Computed values

- Re3Mn3In2C2 in P4mm: SevenNet-l3i5 (machine-learned potential) (remark: not the ground state) mean atomic volume 13.6 A^3/atom
- Ti2ZrBa3O9 in Cmm2, orthorhombic: SevenNet-0 (machine-learned potential) mean atomic volume 14.2 A^3/atom